[r²SCAN] Ca3AgGa3Ge2 [P-62m]: bulk modulus = 60 GPa